First-principles data

Q: What does HSE06+D3(BJ) give for C₁₀H₂₄Cu₂N₄O₈ (space group P1̄, #2) (pressurized to 1 GPa) (remark: not the ground state; doubtful)?
A: The hole effective mass m_h* harmonically averaged over directions is 2.472 m₀.

Q: What does r²SCAN give for CdPbSeTe (space group P4/nmm)?
A: The hole effective mass m_h* harmonically averaged over directions is 0.241 m₀.

Q: What does GGA-PBEsol give for CsScSSe (space group R3m)?
A: The hole effective mass m_h* harmonically averaged over directions is 0.426 m₀, the Voigt–Reuss–Hill shear modulus is 28.42 GPa, the Hill-averaged Young's modulus is 70.86 GPa, the single-crystal elastic constant C11 is 82.11 GPa and the single-crystal elastic constant C12 is 24.17 GPa.

Task: estimate the vdW-DF3-opt2 result for Cu₂ZrS₃ (space group P2₁/m, #11).
Answer: hole effective mass m_h* harmonically averaged over directions 0.938 m₀

Task: estimate the r²SCAN result for AgSbS2 (space group Pnma).
Answer: hole effective mass m_h* harmonically averaged over directions 1.443 m₀

Task: estimate the GGA-PBEsol result for Ba₃P₂O₂Se₆ (space group P3̄m1, #164) (remark: doubtful).
Answer: hole effective mass m_h* harmonically averaged over directions 0.559 m₀

Q: What does LDA give for Li₅PSe (space group P4/mmm, #123)?
A: The hole effective mass m_h* harmonically averaged over directions is 0.440 m₀, the Voigt–Reuss–Hill shear modulus is 37.09 GPa, the Hill-averaged Young's modulus is 86.73 GPa, the single-crystal elastic constant C11 is 107.4 GPa and the single-crystal elastic constant C12 is -2.84 GPa.

Task: estimate the r²SCAN result for Cd₂TaN₃ (space group C2/m, #12) (+1.6% uniaxial deformation along [100]) (remark: doubtful).
Answer: hole effective mass m_h* harmonically averaged over directions 0.692 m₀